Simulation summary

## NaAc(SO4)2 (P-1)
r2SCAN+SOC results
spin splitting ΔE<sub>VB</sub>: 0.00 meV
VB spin-splitting coefficient α: 0.00 eV Å
SOC-induced conduction-band spin splitting: 0.00 meV
spin-splitting parameter α of the conduction band: 0.00 eV Å

## (Cl<sub>2</sub>)(AsF<sub>6</sub>) (C2/m, no. 12)
r2SCAN+SOC results
spin splitting ΔE<sub>VB</sub>: 0.00 meV
VB spin-splitting coefficient α: 0.00 eV Å
SOC-induced conduction-band spin splitting: 0.00 meV
spin-splitting parameter α of the conduction band: 0.00 eV Å